At the r2SCAN level, a free-standing 0.18 nm thick (111) film of cubic Mo (Im-3m, no. 229) (2-monolayer film, J ∥ [10-1], 300 K) (remark: not checked against measurements; magnetic here, unlike the bulk, perhaps spuriously; gapped, so only thermal carriers conduct and the value is very unsure) shows a ballistic conductance per width of 0.000 G₀/nm, a ballistic conductance per cross-sectional area of 0.000 ×10¹⁵ S/m², a ratio to the bulk's ballistic conductance per area of 0.000 and a ratio to the bulk's conductivity (at the same constant relaxation time) of 0.000.